Calculated properties

Q: What does SevenNet-0 (machine-learned potential) give for a neutral O vacancy (site 3 of 4) in Ba₂Hf₇O₁₆ in R-3 (25-atom supercell, referenced to the pure elements)?
A: The defect formation enthalpy ΔHf is 6.95 eV.